formula  symmetry  case  method  remark  formation energy [eV]
monoclinic ordered GaP0.375As0.625  P2, No. 3  neutral phosphorus vacancy (V_P) (site 2 of 2), pure-element reservoirs, 32-atom supercell  r²SCAN+rVV10  doubtful: it includes the strain energy of another functional's geometry  3.88
tetragonal Ta4WRu3  I4/mmm, No. 139  neutral tantalum vacancy (V_Ta), pure-element reservoirs, 32-atom supercell  SevenNet-l3i5 (machine-learned potential)  -  1.72
monoclinic Sn2BiSbSe5  Cm, No. 8  neutral selenium vacancy (V_Se) (site 4 of 5), pure-element reservoirs, 36-atom supercell  PET-OMat-S (machine-learned potential)  -  1.59
trigonal barium disilicide  -  neutral potassium at an interstitial site (K_i), Si-rich limit, 54-atom supercell  PET-OMat-S (machine-learned potential)  doubtful: the cells may differ in a second way, such as a distortion that only some of them made, so their differences needn't come from the stated change  3.20